Simulation summary

According to r2SCAN+rVV10, an unsupported 8-cation-layer Hf<sub>0.5</sub>Zr<sub>0.5</sub>O<sub>2</sub> (001) slab cleaved from the tetragonal P42/nmc phase (indexed on a 3.6 × 3.6 × 5.2 Å cell, Hf and Zr in alternate planes, with 2 H2O taken up on each face per 26 Å² cell) (remark: not checked against measurements; it may have no barrier to the lower form; sensitive to the arrangement of H; only metastable) has an average bond length of 2-fold coordinated O at the surface with the lower vacuum level of 2.02 Å, a mean Bader partial charge of O with cation coordination number 2 at the lower-vacuum-level termination of -1.27 e, an average bond length of 4-fold coordinated O at the surface with the lower vacuum level of 2.22 Å, a mean Bader partial charge of O with cation coordination number 4 at the lower-vacuum-level termination of -1.33 e, a mean d(cation–OH) for OH bonded to 2 cations on the face with lower E<sub>vac</sub> of 2.25 Å and an average Bader charge of OH bonded to 2 cations on the surface with the lower vacuum level of -0.70 e. At the r2SCAN+rVV10 level, a polar o-phase (Pca21) ZrO<sub>2</sub> (011) film with 8 layers of metal ions and vacuum on both sides (polar axis c, bare) (remark: not checked against measurements; it may have no barrier to the lower form; only metastable) shows a mean cation–O bond length for 2-coordinate O on the negatively polarized surface of 2.01 Å, a mean QTAIM charge of O coordinated by 2 cations at the negative-polarization surface of -1.25 e, a mean cation–O bond length for 3-coordinate O on the negatively polarized surface of 2.12 Å and a mean QTAIM charge of O coordinated by 3 cations at the negative-polarization surface of -1.31 e.